Computed values

1. scandium- and fluorine-doped tetragonal HfO2 (space group P42/nmc) with Sc on 6.25% of the cation sites and F on 3.12% of the anion sites, cell and ions relaxed to zero stress, single Hf30Sc2O62F2 SQS cell: DFT-LDA (remark: the same calculation in r2SCAN+rVV10 missed its lab check) tr(ε^S)/3 (static, relative) 63.1, lowest principal low-frequency permittivity at constant strain, electronic plus ionic 18.7, middle principal static relative permittivity at fixed strain 72.8, largest principal static ε_r at constant strain 97.9
2. gas-phase reaction Ti(NHMe)(NMe2)3 → TiH(NMe2)3 + HN=CH2: CCSD(T)//PBE0-D3(BJ) (remark: not checked against measurements) single-step enthalpy barrier at 298 K 199.4 kJ mol⁻¹